First-principles data

Compound, Symmetry, Method, Result
KNiAsCl6, P312, r2SCAN+U+rVV10, volume 26 Å³/atom
AuIn₂Te, Pmn2₁, r2SCAN+rVV10, states at the Fermi level per eV per atom of its element (Au 5d) 0.054; states at the Fermi level per eV per atom of its element (In 5s) 0.10; states at the Fermi level per eV per atom of its element (In 5p) 0.13; states at the Fermi level per eV per atom of its element (Te 5s) 0.019; states at the Fermi level per eV per atom of its element (Te 5p) 0.12
KBiVBr₆, P3̄1c, r2SCAN+U+rVV10 shifted to the HSE06 gap, onset of direct absorption at 1 per μm 3.21 eV; calculated onset above band gap 0.11 eV; onset of direct absorption at 10 per μm 3.52 eV; direct absorption at 589 nm 0.00 per μm; efficiency of an ideal solar cell 0.5 μm thick by direct absorption 2.6 %
Rb₄CuCd₃F₁₂, I4/mmm, r2SCAN meta-GGA, mean electron mass 30.00 m_e
La₃CoNi, C2/m, r2SCAN meta-GGA, "electrons per atom (filled shells, La 5d) 2.4; band centre from the Fermi level (filled shells, La 5d) -1.63 eV; electrons per atom (filled shells, La 4f) 0.2; band centre from the Fermi level (filled shells, La 4f) -1.32 eV; electrons per atom (filled shells, Co 3d) 7.9; band centre from the Fermi level (filled shells, Co 3d) -1.44 eV"
V₃Rh₂Pt₃, Immm, r2SCAN meta-GGA, volume 14 Å³/atom
BaCu, R3̄m, r2SCAN+rVV10, unscreened plasma energy of free electrons 2.91 eV; least unscreened plasma energy over polarisations 2.71 eV; lowest plasmon 5.79 eV; plasmonic quality −ε1/ε2 at 633 nm 1.2; sunlight absorbed by an opaque piece 41 %; daylight through a 10 nm film 51 %
Mg₂TiO₄, Pbam, r2SCAN meta-GGA, "electrons per atom (filled shells, Ti 3d) 1.9; band centre from the valence band top (filled shells, Ti 3d) -3.30 eV; electrons per atom (filled shells, O 2p) 5.2; band centre from the valence band top (filled shells, O 2p) -2.31 eV"
MnAs₂Te₄, C2/m, r2SCAN+rVV10, net moment 0.0 μB/atom
Ca₃Zn₉Si₂, Immm, r2SCAN meta-GGA, nearest neighbours (Zn–Si) 2.51 Å; nearest neighbours (Zn–Zn) 2.57 Å; nearest neighbours (Ca–Zn) 3.04 Å
La2MgGa4Al3, P-4m2, r2SCAN meta-GGA, colour CIELAB (L*) 82; colour CIELAB (a*) 0.00; colour CIELAB (b*) -1; colour CIELAB (C*) 1
Ag₂ZnGa₆, C2/m, r2SCAN meta-GGA, interband ε2 (0.5 eV) 162; interband ε2 (0.75 eV) 106; interband ε2 (1 eV) 85; interband ε2 (1.25 eV) 68; interband ε2 (1.5 eV) 47; interband ε2 (2 eV) 32